First-principles data

We ran optB88-vdW//rev-vdW-DF2 on the bond scission of adsorbed CH3C(CH)OH that gives CH3C(CH)O* and H* on copper (111) (remark: not checked against measurements) and found that its ΔE_r (each adsorbed species calculated separately) is -0.12 eV.
We ran HSE06 on r2SCAN geometries on the extrinsic stacking fault (ESF) on (0001) in CdSe (space group P6_3mc, #186) and found that its change in electron potential energy across the fault in the direction of the cation face is -0.085 eV.
We ran r2SCAN+rVV10 on the reaction C(CH3)3* → H* + CH2C(CH3)2(g) (β-hydride elimination; the group's β H atom goes to a surface Si atom that is two bonds from its site) at the two atoms of one dimer (Si-C(CH3)3 and Si-H) on Si(001) 2×1 surface without co-adsorbates (slab model with a 2.36 nm² lateral cell) and found that its ZPE correction to the barrier is -0.18 eV.
When Cu2LiGe (space group Fm-3m, #225) is calculated with PBEsol (remark: not checked against measurements), the Fermi surface area (both spin channels included) is 33.2 Å⁻², the mean Fermi velocity v_F is 11.1 ×10⁵ m/s and the density of states at the Fermi level is 0.230 states/(eV atom).
When O at the (20-21)[1-210] symmetric tilt grain boundary in hcp Ru (substituting on the most open Ru site, one solute atom per 0.72 nm²) is calculated with r²SCAN (remark: this method missed its lab check), the ΔE_seg from a bulk Ru interstitial site (negative = attractive) is -0.04 eV.
We ran RPBE-D3(0) on r2SCAN+rVV10 geometries on a lone Cl atom on a substrate-free pristine SiO2 bilayer with a hexagonal lattice (at its landing site) and found that its net spin magnetic moment μ_s is 1 Bohr magnetons.
We ran ωB97M-V//ωB97X-D3(BJ) on the gas-phase dissociative ionization e⁻ + GaMe2(vinyl) → GaMe(vinyl) + CH3⁺ + 2 e⁻ (remark: not checked against measurements) and found that its thermodynamic threshold energy at 0 K is 13.00 eV.
When an isolated Ru adatom on W(110) with 25% In in the top layer is calculated with RPBE (remark: not checked against measurements; the added element's arrangement is assumed), the minimum activation energy for surface diffusion by hopping is 1.700 eV and the exchange-mechanism migration barrier of the adatom at the surface is 1.870 eV.
When Ir at a substitutional site in cubic diamond (C) (ground-state configuration in each charge state) is calculated with r²SCAN, the (-1/0) acceptor level above the valence band is 3.86 eV, the dε(0/-1)/dP, referenced to the VBM is 3 meV/GPa and the pressure dependence of the (0/-1) level depth below E_C, d(E_C − E_T)/dP is 2 meV/GPa.
We ran PBEsol (partly with r2SCAN force constants) + T-matrix and Boltzmann transport on a Si-for-B substitution in BN (space group F-43m, #216) (q = +1, n_def = 1 × 10²⁰ cm⁻³, no scattering by free carriers) (remark: the same calculation in r2SCAN missed its lab check on dopants that give free carriers; the defect's scattering is probably a little low) and found that its phonon thermal conductivity at 300 K with mean free paths limited to 20 nm by boundary scattering is 60.2 W m-1 K-1, its phonon thermal conductivity at 300 K with mean free paths limited to 100 nm by boundary scattering is 157 W m-1 K-1 and its phonon thermal conductivity at 300 K with mean free paths limited to 1000 nm by boundary scattering is 322 W m-1 K-1.
When Mo(N(CH3)2)4 adsorbed on Mo(110) precovered with 11.4 H per nm² (slab area 1.75 × 10⁻¹⁴ cm² per cell) is calculated with RPBE//rev-vdW-DF2 (remark: the same calculation in rev-vdW-DF2 missed its lab check on clean surfaces), the adsorption energy E_ads (negative = bound) is 0.43 eV.
When Rh(EtCp)(cod) adsorbed on Rh(211) (cod: 1,5-cyclooctadiene) is calculated with rev-vdW-DF2 (remark: some starts fell apart, so it may be short-lived), the ΔE_ZPE upon adsorption is -0.18 eV, the net atoms-in-molecules (AIM) charge of the adsorbate is -0.21 e, the ΔΦ_ads at an area of 1.78 nm² per adsorbate is -0.96 eV and the largest harmonic frequency of the adsorbed species is 3024 1/cm.